{"formula": "Al3CoIr8Ti4", "sg": "P4/mmm", "case": "at 8 GPa", "xc": "HSEsol", "magnetization M [μ_B/atom]": 0.16}
{"formula": "Ag2BaCuF8", "sg": "I-4", "xc": "DFT-LDA", "magnetization M [μ_B/atom]": 0.07}